DFT results

crystal  symmetry  functional  B0 [GPa]
BaSrLa6Sc4Mg4Ge8H6  P4mm  r2SCAN meta-GGA  57